Dy₂SiAt₂ in #166
functional: r2SCAN+rVV10
electron band mass: 0.31 mₑ

CeSc₃S₆ in #11
functional: DFT (r2SCAN)
E above hull: 22 meV atom⁻¹
E_coh: 5.62 eV atom⁻¹
density ρ: 3.70 g/cm3

LaNiCuSi₂ in #119
functional: DFT (r2SCAN)
absolute value of the nuclear quadrupole coupling constant of nickel: 1.04 MHz
highest-frequency Ni NQR line: 0.522 MHz
Vzz at the Cu nucleus: -0.20 ×10²¹ V/m²
asymmetry parameter η of the Cu EFG tensor: 0.00
absolute value of the nuclear quadrupole coupling constant of copper: 1.06 MHz
highest-frequency Cu NQR line: 0.529 MHz

C10H14Cu2I2N4Se2 in P21/c
functional: r2SCAN+rVV10 shifted to the HSE06 gap
index of refraction at 589 nm for light polarized 33° from the c-axis: 1.95
refractive index nb at 589 nm: 2.08
index of refraction at 46° to the a-axis for a wavelength of 589 nm: 2.13

Zr3NiAu2Al3 in P-62m
functional: DFT (r2SCAN)
elastic constant C11: 222 GPa
elastic constant C12: 96.3 GPa
elastic constant C13: 119 GPa
elastic constant C33: 199 GPa
elastic constant C44: 104 GPa

Y₅PTe₄ in #139
functional: r2SCAN+rVV10
V/N: 27.7 Å^3/atom

Na2PdBr5 in Cmcm
functional: r2SCAN+rVV10
color coordinate L*: 57
a* value: 6
CIELAB b*: 16
C*ab: 17

GdNi₄As₂ in #136
functional: DFT (r2SCAN)
Vzz at the Gd nucleus: -5.30 ×10²¹ V/m²
asymmetry parameter η of the Gd EFG tensor: 0.42
absolute value of the nuclear quadrupole coupling constant of gadolinium: 163 MHz
highest-frequency Gd NQR line: 83.8 MHz
Vzz at the Ni nucleus: -1.80 ×10²¹ V/m²
asymmetry parameter η of the Ni EFG tensor: 0.09

C₆H₁₅Cl₃N₃P₃ in #2
functional: hybrid DFT (HSE06)
theoretical Eg: 4.18 eV

Mg₄NiCu₂ in #166
functional: DFT (r2SCAN)
G: 30.6 GPa
modulus of elasticity: 79.5 GPa
Poisson's ratio (μ): 0.30
density ρ: 4.05 g/cm3
bulk modulus (K): 65.6 GPa
AU: 0.13

Cs₂Co₃ScF₁₂ in #2
functional: hybrid DFT (HSE06)
theoretical Eg (direct): 1.42 eV

Pd₂BiAs in #166
functional: DFT (r2SCAN)
resistivity × MFP, worst axis: 13.8 ×10⁻¹⁶ Ω m²

Sc2(SO4)3 in R-3c
functional: r2SCAN shifted to the HSE06 gap
static refractive index n(0): 1.59
electronic contribution to the dielectric constant: 2.52
index of refraction at 589 nm: 1.60
Δn(λ → ∞): 0.005
optical birefringence at 589 nm: 0.005
Abbe no.: 53

AuSbSe₃ in #12
functional: hybrid DFT (HSE06)
theoretical Eg: 0.51 eV

CaYCo in #12
functional: DFT (r2SCAN)
4d orbital population per Y atom (occupied states): 2.2
occupied Y 4d band centre relative to EF: -1.38 eV
3d orbital population per Co atom (occupied states): 7.9
occupied Co 3d band centre relative to EF: -2.16 eV

TlNiAu₂O₆ in #15
functional: r2SCAN+U shifted to the HSE06 gap
theoretical energy difference ΔE (absorption onset minus band gap): 0.26 eV
direct absorption edge (α = 10 μm⁻¹): 1.91 eV
coefficient of direct absorption for 589 nm light: 11 per μm
theoretical maximum power conversion efficiency of a 0.5 μm thick solar cell from direct absorption: 21.4 %

V₂PtSi₂ in #127
functional: DFT (r2SCAN)
resistivity × MFP, worst axis: 203 ×10⁻¹⁶ Ω m²

C₆H₄BF₃N₂Se in #2
functional: hybrid DFT (HSE06)
theoretical Eg: 2.69 eV

Ca₃Pd₂Zn₂P₄ in #164
functional: DFT (r2SCAN)
plasma frequency ωp: 3.78 eV
root mean square (RMS) electron velocity on the Fermi surface: 5.91 ×10⁵ m/s
resistivity–mean free path product (ρλ): 27.3 ×10⁻¹⁶ Ω m²
ħω_p,min: 0.35 eV
max. plasma freq.: 4.63 eV
resistivity scaling figure of merit ρλ for the best axis: 18.4 ×10⁻¹⁶ Ω m²

K₂PuF₇ in #15
functional: r2SCAN+U
2p orbital population per F atom (occupied states): 5.5
centroid of the occupied F 2p PDOS (E_VBM = 0): -1.69 eV

ErB₂C₂ in #127
functional: DFT (r2SCAN)
plasma frequency ωp: 5.28 eV
root mean square (RMS) electron velocity on the Fermi surface: 7.84 ×10⁵ m/s
resistivity–mean free path product (ρλ): 15.1 ×10⁻¹⁶ Ω m²
ħω_p,min: 5.15 eV
max. plasma freq.: 5.34 eV
resistivity scaling figure of merit ρλ for the best axis: 14.2 ×10⁻¹⁶ Ω m²

BaAgZnSn₂ in #119
functional: DFT (r2SCAN)
formation energy: -0.44 eV atom⁻¹

Zr5Sn3Te in P63/mcm
functional: DFT (r2SCAN)
V/N: 22.6 Å^3/atom

SrYCuS₃ in #11
functional: r2SCAN + spin-orbit coupling
electronic band gap at the r2SCAN+SOC level: 0.97 eV

K₅Pu₃O₁₂ in #189
functional: r2SCAN+U
site-resolved magnetic moment (Pu): 1.65 μ_B

Y₆BiAs₂S₃ in #12
functional: DFT (r2SCAN)
partial DOS of Y 4d states at EF per eV and Y atom: 0.55
partial DOS of Bi 6s states at EF per eV and Bi atom: 0.004
partial DOS of Bi 6p states at EF per eV and Bi atom: 0.15
partial DOS of As 4s states at EF per eV and As atom: 0.003
partial DOS of As 4p states at EF per eV and As atom: 0.076
partial DOS of S 3p states at EF per eV and S atom: 0.061

NaSr₂ in #139
functional: DFT (r2SCAN)
formation energy: 0.01 eV atom⁻¹

LiMn(CO₃)(SO₄) in #4
functional: r2SCAN+U
me* (DOS): 24 mₑ
conduction band effective density of states Nc at 300 K: 3e+21 cm⁻³
splitting between the lowest CB and the next like-spin CB: 0.01 eV
effective hole mass: 5.8 mₑ
density of states effective mass of holes: 8.0 mₑ
VB effective density of states at 300 K: 5.6e+20 cm⁻³

LiFeV(P₂O₇)₂ in #1
functional: r2SCAN+U shifted to the HSE06 gap
static refractive index n(0): 1.74
electronic contribution to the dielectric constant: 3.04
index of refraction at 589 nm: 1.79
Δn(λ → ∞): 0.097
optical birefringence at 589 nm: 0.115
Abbe no.: 20

Ba₂Pt₃AgGa₄ in #115
functional: DFT (r2SCAN)
minimum platinum–gallium bond distance d_min: 2.60 Å
minimum silver–gallium bond distance d_min: 2.61 Å
minimum barium–gallium bond distance d_min: 3.44 Å

SnSi(PO4)2 in C2/m
functional: DFT (r2SCAN)
bulk modulus (K): 82.2 GPa

Sr₃Ce₂PaN₆ in #12
functional: DFT (r2SCAN)
minimum protactinium–nitrogen bond distance d_min: 2.35 Å
minimum cerium–nitrogen bond distance d_min: 2.49 Å
minimum strontium–nitrogen bond distance d_min: 2.70 Å